HSE06 hybrid DFT predicts that Ta_Mo–V_Te complex in free-standing monolayer 2H-MoTe2 (remark: not checked against measurements) has a binding energy Eb (isolated defects minus complex) for neutral defects of 0.22 eV.
HSE06 hybrid DFT predicts that Ta on Mo's site beside O on S's site in free-standing monolayer 2H-MoS2 (remark: not checked against measurements) has a binding energy Eb (isolated defects minus complex) for neutral defects of 0.40 eV.
r2SCAN+rVV10 gives substitutional P on the S sublattice next to an adjacent V_S in the same S sublayer of unsupported monolayer 2H-WS2 (remark: not checked against measurements) a binding energy Eb (isolated defects minus complex) for neutral defects of 0.12 eV.
rev-vdW-DF2 predicts that substitutional F on the Se sublattice next to an adjacent V_Se in the same Se sublayer of unsupported monolayer 2H-WSe2 (remark: the same atoms are lower as another defect; not checked against measurements) has a binding energy Eb (isolated defects minus complex) for neutral defects of 0.17 eV.